DFT results

| compound | method | remark | defect segregation energy, E_seg, from the TaN bulk to the boundary (negative for attraction) [eV] |
|---|---|---|---|
| diffusion of the O interstitial or interstitialcy along the (10-12) twin boundary in WC-type TaN | r²SCAN | not checked against measurements | -3.31 |